DFT results

Calculations on Pd$_3$Rh/Pt(111) (ε = −1.5%) with our DFT code (PBE) yield an ε$_d$ − E$_F$ of -2.00 eV. Calculations on Pt$_3$Pd on Co/Rh(111) with an applied strain of +1% with our DFT code (PBE) yield an ε$_d$ − E$_F$ of -2.56 eV, a minimum energy change for swapping with a second-layer atom of 0.72 eV, a deviation of OH above the scaling line of 0.32 eV, an oxygen reduction overpotential of 0.406 V and a HER overpotential η$_{HER}$ of 0.01 V. Calculations on Cu-covered Pd(111) at a strain of −2% with our DFT code (PBE) yield an ε$_d$ − E$_F$ of -1.80 eV, a minimum energy change for swapping with a second-layer atom of -0.43 eV, a deviation of OH above the scaling line of -0.32 eV and an oxygen reduction overpotential of 1.64 V. With our DFT code (PBE), we obtain for Pd-covered Rh(111) at a strain of +2% an ε$_d$ − E$_F$ of -2.15 eV, a minimum energy change for swapping with a second-layer atom of 0.43 eV, a deviation of OH above the scaling line of 0.00 eV and an oxygen reduction overpotential of 0.909 V. With RPBE, we obtain for Pt/Os/Pd(111) under −1% strain at 150 °C an ε$_d$ − E$_F$ of -2.70 eV, a minimum energy change for swapping with a second-layer atom of 0.45 eV and an adsorption energy (ΔE$_{ads}$) for CO of -1.27 eV. Calculations on Rh(111) with a surface layer of Rh$_3$Sn (T = 220 °C, strain = −2%) with our DFT code (PBE) yield an ε$_d$ − E$_F$ of -2.03 eV, a minimum energy change for swapping with a second-layer atom of 1.01 eV, an adsorption energy (ΔE$_{ads}$) for CO of -1.46 eV, a C–O stretching frequency of atop CO of 2028 cm-1 and a surface coverage of adsorbed CO of 0.50 ML. Calculations on the Ru/Re(0001) overlayer system at 180 °C with +1.5% applied strain with VASP (RPBE) yield an ε$_d$ − E$_F$ of -1.19 eV, a minimum energy change for swapping with a second-layer atom of 0.45 eV, an adsorption energy (ΔE$_{ads}$) for CO of -1.61 eV and a surface coverage of adsorbed CO of 0.50 ML. Calculations on Au-covered Ir(111) at a strain of +1% with VASP (RPBE) yield an ε$_d$ − E$_F$ of -3.40 eV, a minimum energy change for swapping with a second-layer atom of 1.46 eV, an oxygen reduction overpotential of 0.789 V and a dissolution potential U$_{diss}$ of 1.60 V.